{"formula": "CoH3Sc", "sg": "Cmcm, No. 63", "xc": "HSE06", "remark": "doubtful: it includes the strain energy of another functional's geometry", "formation energy from the elements [eV/atom]": -0.46}
{"formula": "Ga3La", "sg": "C2/m, No. 12", "xc": "LDA", "remark": "doubtful: it includes the strain energy of another functional's geometry", "formation energy from the elements [eV/atom]": -0.63}
{"formula": "MgPtRhSc", "sg": "P-42m, No. 111", "xc": "MS-B86bl", "remark": "doubtful: it includes the strain energy of another functional's geometry", "formation energy from the elements [eV/atom]": -0.93}
{"formula": "AlSi2Zr2", "sg": "Immm, No. 71", "xc": "r²SCAN+SOC", "remark": "doubtful: it includes the strain energy of another functional's geometry", "formation energy from the elements [eV/atom]": -0.80}
{"formula": "C2F3La3O9Si", "sg": "Amm2, No. 38", "xc": "PBEsol", "formation energy from the elements [eV/atom]": -2.90}
{"formula": "Ag2In2SSeTe2", "sg": "C2, No. 5", "xc": "LDA", "remark": "doubtful: it includes the strain energy of another functional's geometry", "formation energy from the elements [eV/atom]": -0.27}
{"formula": "ZnInPO", "sg": "Pmc21", "xc": "HSE06", "remark": "doubtful: it includes the strain energy of another functional's geometry", "formation energy from the elements [eV/atom]": -0.77}
{"formula": "La2O6ScTi", "sg": "P2_1/c, No. 14", "xc": "PBEsol", "formation energy from the elements [eV/atom]": -3.44}
{"formula": "Au2CuSn3", "sg": "Cmcm, No. 63", "xc": "PBEsol", "formation energy from the elements [eV/atom]": -0.14}
{"formula": "Al7Pd2Y3", "sg": "R-3m, No. 166", "xc": "PET-MAD-S 1.6 (machine-learned potential)", "formation energy from the elements [eV/atom]": -0.76}
{"formula": "C2SSe3Y8", "sg": "C2/m, No. 12", "xc": "r2SCAN", "formation energy from the elements [eV/atom]": -1.41}
{"formula": "CoFeNi2Pt4", "sg": "I4/mmm, No. 139", "xc": "PBEsol", "formation energy from the elements [eV/atom]": -0.13}
{"formula": "Ge3Mg2O8", "sg": "P6_3mc, No. 186", "xc": "HSE06", "formation energy from the elements [eV/atom]": -2.05}
{"formula": "Sn7Si5", "sg": "Cm", "xc": "r2SCAN", "formation energy from the elements [eV/atom]": 0.22}
{"formula": "BrCl5LiRbSn", "sg": "P1, No. 1", "xc": "AM05", "formation energy from the elements [eV/atom]": -1.41}
{"formula": "TiCoSi", "sg": "P-62m", "xc": "LDA", "remark": "doubtful: it includes the strain energy of another functional's geometry", "formation energy from the elements [eV/atom]": -0.88}
{"formula": "InGa3N3As", "sg": "Cm", "xc": "OFR2", "remark": "doubtful: it includes the strain energy of another functional's geometry", "formation energy from the elements [eV/atom]": -0.18}
{"formula": "F2NiS6", "sg": "C2/m, No. 12", "case": "two-dimensional crystal, 1-layer-thick film", "xc": "LDA", "remark": "not the ground state; doubtful: it includes the strain energy of another functional's geometry", "formation energy from the elements [eV/atom]": -0.46}
{"formula": "BaCaCdSb2", "sg": "Cmc2_1, No. 36", "xc": "PET-OMat-S (machine-learned potential)", "formation energy from the elements [eV/atom]": -0.87}
{"formula": "Mg7InSn2", "sg": "I4/mmm", "xc": "HSE06", "remark": "doubtful: it includes the strain energy of another functional's geometry", "formation energy from the elements [eV/atom]": -0.14}
{"formula": "GaN6Sc3Y2", "sg": "C2/m, No. 12", "xc": "vdW-DF-cx", "remark": "doubtful: it includes the strain energy of another functional's geometry", "formation energy from the elements [eV/atom]": -1.88}
{"formula": "ZrV3C4", "sg": "R-3m", "xc": "vdW-DF3-opt1", "remark": "doubtful: it includes the strain energy of another functional's geometry", "formation energy from the elements [eV/atom]": -0.58}
{"formula": "CoCu", "sg": "R-3m, No. 166", "xc": "MS-PBEl", "remark": "doubtful: it includes the strain energy of another functional's geometry", "formation energy from the elements [eV/atom]": 0.00}
{"formula": "Ge4Si", "sg": "C2/m, No. 12", "xc": "PET-OMat-S (machine-learned potential)", "formation energy from the elements [eV/atom]": 0.01}